Calculated properties

* α-cristobalite SiO2(101) slab with 4.9 single Si–OH groups per square nanometer of surface, reaction O-P(NMe2)2* + H2O → O-P(NMe2)(OH)* + HNMe2 (co-reactant's ligand exchange; following O-H* + P(NMe2)3 → O-P(NMe2)2* + HNMe2; the grafted P is bonded to one O of the surface), 1.63 nm² cell: HSE06-D3(BJ)//r2SCAN+rVV10 with a CCSD(T) cluster correction (remark: not checked against measurements) initial-state adsorption energy ΔE_ads (negative if energetically favourable) -0.76 eV, energy of the separated products relative to the separated reactants 0.01 eV, reaction energy ΔE_r before product desorption, referenced to the separated reactants -0.71 eV, ΔE_des (gaseous product) 0.72 eV
* Si(111), with one Cl on each top Si atom, etch step (*Si)2SiCl2 + Cl(g) → (*Si)SiCl3 + *Si• (Cl• breaking the Si-Si back bond; once the site has reacted with 1 Cl2), 1.15 nm² cell: HSE06-D3(BJ)//r2SCAN+rVV10 (remark: not checked against measurements; an adsorbed atom starts beneath the surface; includes the strain of a crowded layer; without the halogen atom's spin-orbit coupling) initial-state adsorption energy E_ads (negative values indicate binding) -0.31 eV